{"compound": "Si(100)(2×1) saturated with one NH2/H pair per dimer (all NH2 on one side of the row)", "system": "reaction MoO2Cl2 → MoOCl2* + O*, A = 1.18 nm² per cell", "method": "HSE06-D3(BJ)//r2SCAN+rVV10", "remark": "r2SCAN+rVV10 missed its lab check on barriers; an approximate top, which may be no true saddle; its electronic state is in doubt", "transition-state energy relative to the adsorbed state [eV]": 0.54, "transition-state energy relative to the separated reactants [eV]": -0.81}
{"compound": "TiN(100) (clean surface)", "system": "reaction C6H18NSi2* → CH3* + C5H15NSi2* at a full inhibitor layer of hexamethyldisilazane (bound by SiMe3(NHSiMe3) → Si2C6H18N* + ½ H2; 1.7 per nm²), A = 1.78 nm² per cell", "method": "RPBE//r2SCAN+rVV10", "remark": "r2SCAN+rVV10 missed its lab check on layers' densities and losses; an unconfirmed saddle; the saddle may be that of another motion", "activation energy E_a [eV]": 2.08}